hydroxylated m-ZrO2(-111) slab carrying 4.5 bridging OH per nm², HfCl4 adsorbed on a full inhibitor layer of ethanol (bound by EtOH + OH* → C2H5O* + H2O; 4.5 per nm²), less one molecule per cell,, in-plane cell area 1.33 nm² | optB88-vdW//r²SCAN+rVV10 (remark: not checked against measurements; includes a rearrangement of the surface) | adsorption energy for molecular (undissociated) adsorption, negative if favourable -2.62 eV
CF2O* → CF2* + O* on Ir(211) | RPBE//rev-vdW-DF2 (remark: not checked against measurements) | ΔE of reaction with adsorbates at infinite separation -0.53 eV
amorphous InGaZnO4, O atom (bonded to 1 In and 2 Ga; 2.62 Å from the defect) at interstitial H (charge +1; as a hydroxyl; nearest metals In at 2.4 Å, In at 2.6 Å, Ga at 2.9 Å, In at 3.0 Å and Ga at 3.1 Å) | DFT (r2SCAN) (remark: not checked against measurements; a learned potential made the glass; without the cell's charged background, about 0.2 eV higher per unit of positive charge; with the core hole its sign may differ) | initial-state O 1s core-level binding energy shift relative to the O average in the defect-free film -0.09 eV | initial-state O 1s core-level binding energy shift relative to the same atom in the defect-free structure 0.23 eV
Mn substituting for Se in free-standing monolayer 2H-WSe2 | r²SCAN+rVV10 (remark: a lower bound, as the guest's own compounds aren't counted; not checked against measurements) | formation energy E_f of the neutral defect in the W-rich limit, relative to alpha-Mn 2.12 eV | formation energy E_f of the neutral defect in the Se-rich limit, relative to alpha-Mn 2.93 eV
gas-phase dissociative ionization e⁻ + SiH3(vinyl) → SiH3⁺ + C2H3 + 2 e⁻ | r²SCAN-D4//ωB97X-D3(BJ) (remark: not checked against measurements) | reaction threshold energy from thermochemistry at 0 K 12.09 eV
gas-phase dissociative ionization e⁻ + SiMe3(tBu) → SiMe2(tBu)⁺ + CH3 + 2 e⁻ | PBE0-D3(BJ)//ωB97X-D3(BJ) (remark: not checked against measurements) | reaction threshold energy from thermochemistry at 0 K 9.86 eV
e + SeO(OH)2 → OH + SeO(OH)+ + 2e (dissociative ionization, gas phase) | CCSD(T)//ωB97X-D3(BJ) (remark: not checked against measurements) | reaction threshold energy from thermochemistry at 0 K 11.84 eV
amorphous mixed oxide of indium, gallium and zinc in the atomic proportions 2:1:1, O atom (neighbours In at 2.05 Å (which has 5 O), In at 2.14 Å (6 O), In at 2.20 Å (6 O)), quenched structure 1, no defects, broadening of 1 eV, energy axis shifted so the ZnO peak matches experiment | r²SCAN with half a core hole (remark: such values missed their lab check; a learned potential made the glass) | photon energy at which the O K-edge absorption cross section first reaches 0.25 Mb 531.21 eV | O K-edge XAS centroid (528–548 eV) 538.38 eV | E_peak (O K-edge XAS, peak 1 of 3) 533.3 eV | absorption peak position E_peak at the O K edge (peak 2 of 3) 536.9 eV | oxygen K-edge NEXAFS peak position (3rd peak out of 3) 540.1 eV